Computed values

SevenNet-l3i5 (machine-learned potential) run on rhombohedral ordered LiTa₀.₅Nb₀.₅O₃ (R-3), (11-20) facet, 10.4 Å film (remark: doubtful: the cells may differ in a second way, such as a distortion that only some of them made, so their differences needn't come from the stated change) finished: surface energy γ = 0.8 J/m^2